DFT results

| Compound | Symmetry | Functional | Result |
|---|---|---|---|
| Ca3Rh2Bi4 | #12 | r2SCAN+rVV10 | field gradient Vzz (Rh) 2.84 ×10²¹ V/m²; field gradient's asymmetry (Rh) 0.55 |
| VNi5Al4 | P4/mmm | r²SCAN | field gradient Vzz (V) 0.63 ×10²¹ V/m²; field gradient's asymmetry (V) 0.00; quadrupole coupling size (V) 0.797 MHz; highest NQR line (V) 0.171 MHz |
| CsLaHgS3 | #63 | r2SCAN+rVV10 | field gradient Vzz (Cs) 4.08 ×10²¹ V/m²; field gradient's asymmetry (Cs) 0.04; quadrupole coupling size (Cs) 0.338 MHz; highest NQR line (Cs) 0.072 MHz; field gradient Vzz (La) -4.29 ×10²¹ V/m²; field gradient's asymmetry (La) 0.74 |
| rutile iron(II) fluoride | #136 | r2SCAN+U | field gradient Vzz (Fe) 16.4 ×10²¹ V/m²; field gradient's asymmetry (Fe) 0.28; field gradient Vzz (F) -6.01 ×10²¹ V/m²; field gradient's asymmetry (F) 0.51 |
| FrAs4O6Br | P6/mmm | r2SCAN+rVV10 | field gradient Vzz (Fr) -1.95 ×10²¹ V/m²; field gradient's asymmetry (Fr) 0.00; field gradient Vzz (As) -24.9 ×10²¹ V/m²; field gradient's asymmetry (As) 0.00; quadrupole coupling size (As) 187 MHz; highest NQR line (As) 93.5 MHz |
| K8AuI4Br3 | R-3m | r2SCAN+rVV10 | field gradient Vzz (Br) -1.85 ×10²¹ V/m²; field gradient's asymmetry (Br) 0.00; quadrupole coupling size (Br) 13.8 MHz; highest NQR line (Br) 6.90 MHz |
| CaPdPtGa5 | Imm2 | r²SCAN | field gradient Vzz (Ca) 3.08 ×10²¹ V/m²; field gradient's asymmetry (Ca) 0.19; quadrupole coupling size (Ca) 3.04 MHz; highest NQR line (Ca) 0.648 MHz; field gradient Vzz (Pd) -2.29 ×10²¹ V/m²; field gradient's asymmetry (Pd) 0.96 |
| Th2Zn17-type Y2Fe17 | - | r²SCAN | field gradient Vzz (Y) 3.09 ×10²¹ V/m²; field gradient's asymmetry (Y) 0.00 |